Simulation summary

ZnCd3Te3Se [R3m] by LDA => density 6.015 g/cm³, mean distance to the nearest neighbour 2.580 Å, lattice constant a 8.786 Å, lattice constant c 10.71 Å, mean distance from Te to its 4 nearest neighbours 2.722 Å, mean distance from Se to its 4 nearest neighbours 2.590 Å
Sn3Si5 [P-43m] by GGA-PBE => density 3.991 g/cm³, mean distance to the nearest neighbour 2.492 Å, lattice constant a 5.911 Å, mean distance from Si to its 4 nearest neighbours 2.534 Å, mean distance from Sn to its 4 nearest neighbours 2.609 Å
Cs2Ag4Cl4IBr [Pm] by GGA-PBEsol => density 4.663 g/cm³, mean distance to the nearest neighbour 2.742 Å, lattice constant a 7.739 Å, lattice constant b 5.754 Å, lattice constant c 8.815 Å, β of the conventional cell 108.4 °
MgPb2Br6 [P-31m] by GGA-PBEsol => density 5.361 g/cm³, mean distance to the nearest neighbour 2.764 Å, lattice constant a 7.223 Å, lattice constant c 6.295 Å, mean distance from Pb to its 6 nearest neighbours 3.008 Å
InGa3O6 [R3] by GGA-PBEsol => density 6.686 g/cm³, mean distance to the nearest neighbour 1.956 Å, lattice constant a 5.136 Å, lattice constant c 13.70 Å, mean distance from Ga to its 6 nearest neighbours 2.017 Å
Li2TaNbO6 [C2] by GGA-PBEsol => density 5.349 g/cm³, mean distance to the nearest neighbour 1.979 Å, lattice constant a 5.039 Å, lattice constant b 9.595 Å, lattice constant c 5.045 Å, β of the conventional cell 102.4 °
HfZr2CN2 [Cmcm] by GGA-PBE => density 9.029 g/cm³, mean distance to the nearest neighbour 2.287 Å, lattice constant a 4.610 Å, lattice constant b 13.88 Å, lattice constant c 4.608 Å, mean distance from Zr to its 6 nearest neighbours 2.315 Å
P2SeS2 [Cm] by PBE+D3(BJ) => density 3.509 g/cm³, mean distance to the nearest neighbour 2.261 Å, lattice constant a 12.68 Å, lattice constant b 3.440 Å, lattice constant c 8.907 Å, β of the conventional cell 92.13 °
YGaO3 [R3c] by GGA-PBE => density 5.855 g/cm³, mean distance to the nearest neighbour 2.021 Å, lattice constant a 5.451 Å, lattice constant c 13.66 Å, mean distance from Y to its 6 nearest neighbours 2.315 Å
HfZr3Se8 [C222] by r²SCAN => density 5.588 g/cm³, mean distance to the nearest neighbour 2.653 Å, lattice constant a 7.527 Å, lattice constant b 11.37 Å, lattice constant c 7.527 Å, mean distance from Se to its 3 nearest neighbours 2.664 Å
TiGa3O6 [R3] by GGA-PBEsol => density 5.850 g/cm³, mean distance to the nearest neighbour 1.942 Å, lattice constant a 5.057 Å, lattice constant c 13.58 Å, mean distance from Ga to its 6 nearest neighbours 2.022 Å
alpha-aluminum oxide [R-3c] by GGA-PBEsol => density 3.955 g/cm³, mean distance to the nearest neighbour 1.861 Å, lattice constant a 4.774 Å, lattice constant c 13.02 Å, mean distance from Al to its 6 nearest neighbours 1.918 Å [experiment: density = 3970 kg/m³ (hexagonal), a = 4.76, c = 12.99 Å (corundum, room temperature or extrapolated to static limit)]
BiNbTe3Se [Pmn2_1] by PBE+D3(BJ) => density 7.315 g/cm³, mean distance to the nearest neighbour 2.753 Å, lattice constant a 3.728 Å, lattice constant b 7.419 Å, lattice constant c 12.54 Å, mean distance from Te to its nearest neighbour 2.801 Å
LiNa3O2 [Ibam] by GGA-PBE => density 1.959 g/cm³, mean distance to the nearest neighbour 2.165 Å, lattice constant a 5.611 Å, lattice constant b 11.13 Å, lattice constant c 5.861 Å, mean distance from Na to its 2 nearest neighbours 2.186 Å
Hf3ZrV2Re6 [P3m1] by GGA-PBE => density 14.92 g/cm³, mean distance to the nearest neighbour 2.754 Å, lattice constant a 5.294 Å, lattice constant c 8.462 Å, mean distance from Hf to its 16 nearest neighbours 3.114 Å, mean distance from Zr to its 16 nearest neighbours 3.117 Å
NiCuAg [Cmcm] by GGA-PBEsol => density 9.942 g/cm³, mean distance to the nearest neighbour 2.538 Å, lattice constant a 3.625 Å, lattice constant b 11.31 Å, lattice constant c 3.748 Å, mean distance from Cu to its 12 nearest neighbours 2.651 Å